Simulation summary

orthorhombic Pd3K2Se4 [Fmmm, No. 69] was studied in r²SCAN, where its lattice parameter a equals 6.364 angstrom, its unit-cell parameter b equals 10.99 angstrom, its unit-cell parameter c equals 13.35 angstrom, its mass per unit volume equals 5.075 g/cm3, its mean nearest-neighbour distance equals 2.706 angstrom and its minimum distance between any two atoms equals 2.465 angstrom.

Substitutional hydrogen on the oxygen site (site 1 of 2) in 6H-barium ruthenate [P63/mmc, No. 194] (1 out of 18) was studied in r²SCAN, where its lattice parameter a equals 5.707 angstrom, its unit-cell parameter c equals 14.01 angstrom, its average bond length at the dopant site (2 nearest neighbors) equals 1.815 angstrom and its atomic volume change ΔΩ/Ω_0 equals -0.223 %.

Substitutional barium on the potassium site (site 2 of 3) in monoclinic Cu2NaK3P2 [Pm, No. 6] (1 out of 12) was studied in r²SCAN, where its lattice parameter a equals 5.890 angstrom, its unit-cell parameter b equals 5.500 angstrom, its unit-cell parameter c equals 6.288 angstrom, its average bond length at the dopant site (15 nearest neighbors) equals 3.548 angstrom and its atomic volume change ΔΩ/Ω_0 equals 0.115 %.

Substitutional antimony on the phosphorus site (site 3 of 3) in triclinic Na2Ge3P3 [P-1, No. 2] (1 out of 18) was studied in r²SCAN, where its lattice parameter a equals 3.640 angstrom, its unit-cell parameter b equals 9.048 angstrom, its unit-cell parameter c equals 11.38 angstrom, its average bond length at the dopant site (3 nearest neighbors) equals 2.641 angstrom and its atomic volume change ΔΩ/Ω_0 equals 1.180 %.

Substitutional ruthenium on the molybdenum site in A15 AlMo3 (1 out of 24) was studied in r²SCAN, where its lattice parameter a equals 4.940 angstrom, its average bond length at the dopant site (14 nearest neighbors) equals 2.870 angstrom and its atomic volume change ΔΩ/Ω_0 equals -0.381 %.

tetragonal Co2SrGeP [I4mm, No. 107] was studied in r²SCAN, where its lattice parameter a equals 3.773 angstrom and its unit-cell parameter c equals 12.04 angstrom.

Within r²SCAN, Ni8Ge [I4/mmm] is found to have a lattice parameter a of 7.402 angstrom and a unit-cell parameter c of 3.529 angstrom.

Experiment gives Ni2B (I4/mcm) a density of 7.9 g/cm³ (298 K). orthorhombic dinickel boride [Pnma, No. 62] was studied in r²SCAN, where its lattice parameter a equals 5.204 angstrom, its unit-cell parameter b equals 3.202 angstrom, its unit-cell parameter c equals 6.240 angstrom, its mass per unit volume equals 8.191 g/cm3, its mean nearest-neighbour distance equals 2.072 angstrom and its minimum distance between any two atoms equals 2.023 angstrom.

Within r²SCAN, substitutional hafnium on the yttrium site in tetragonal AlYGe [I4/mmm, No. 139] (1 out of 10) is found to have a lattice parameter a of 4.099 angstrom, a unit-cell parameter c of 14.27 angstrom, an average bond length at the dopant site (9 nearest neighbors) of 2.907 angstrom and an atomic volume change ΔΩ/Ω_0 of -1.532 %.

Substitutional rhodium on the cobalt site in full-Heusler Co2FeGe (1 out of 16) was studied in r²SCAN, where its lattice parameter a equals 5.730 angstrom, its average bond length at the dopant site (8 nearest neighbors) equals 2.534 angstrom and its atomic volume change ΔΩ/Ω_0 equals 1.435 %.

Substitutional iridium on the copper site in orthorhombic copper(I) dicyanamide [Cmcm, No. 63] (1 out of 6) was studied in r²SCAN+D3(BJ), where its lattice parameter a equals 3.349 angstrom, its unit-cell parameter b equals 5.721 angstrom, its unit-cell parameter c equals 15.98 angstrom, its average bond length at the dopant site (2 nearest neighbors) equals 1.909 angstrom and its atomic volume change ΔΩ/Ω_0 equals -0.858 %.

Within r²SCAN, monoclinic Al2FeMo3C2 [Cm, No. 8] is found to have a lattice parameter a of 5.165 angstrom and a unit-cell parameter b of 2.981 angstrom.